We ran HSE12s on Sr2Ti2O5 (P4/mmm) and found that its average DOS within approximately ±0.2 eV of the Fermi level is 0.144 states/eV per atom, its Hill-averaged shear modulus GH is 73.43 GPa, its E_Hill is 189.9 GPa, its elastic constant C11 is 360.6 GPa, its elastic constant C12 is 134.7 GPa and its elastic constant C13 is 81.10 GPa. When tetragonal InBi (#129) (+1.6% isotropic strain within the (110) plane) is calculated with DFT-LDA (remark: doubtful: the k-mesh, or the interpolation on it, may be too coarse), the average DOS within approximately ±0.2 eV of the Fermi level is 0.247 states/eV per atom and the average Fermi velocity is 6.504 10⁵ m/s. We ran mBEEF on La3In2Ga (P-3m1) (+0.8% biaxial strain in the (11-20) plane) and found that its average DOS within approximately ±0.2 eV of the Fermi level is 0.544 states/eV per atom. When rhombohedral V₄TiC₅ (#166) (-1% isotropic strain within the (0001) plane) is calculated with hybrid DFT (HSE06), the average DOS within approximately ±0.2 eV of the Fermi level is 0.233 states/eV per atom, the strain energy is 4.220 meV atom⁻¹ and the average in-plane stress (tensile positive) is -7.743 GPa.